Simulation summary

| Crystal | Symmetry | Functional | Remark | Result |
|---|---|---|---|---|
| aluminium niobate (AlNbO₄) | F4̄3m | AM05 | without LO-TO splitting | highest optical phonon frequency at Γ 1028 1/cm |
| ScPb2TaO6 | Amm2 | DFT-PBEsol | doubtful: two programs disagree under PBEsol | effective mass of electrons 0.34 m_e |